Computed values

At the r2SCAN+D3(BJ) level, β-GaSe shows an E_f of -0.68 eV/atom. As measured, GaSe (phase not stated) has a formation enthalpy of -161.2 kJ/mol. According to DFT-PBE, MoNbTe4 (P-6m2, No. 187) (remark: doubtful: it includes the strain energy of another functional's geometry) has an E_f of -0.37 eV/atom. At the DFT (r2SCAN) level, InGaAlSb3 (Cm, No. 8) (Cm order with 57% unlike pairs) shows an E_f of -0.23 eV/atom. At the DFT-PBE level, Ta3SbO10 (Pm, No. 6) shows an E_f of -2.44 eV/atom.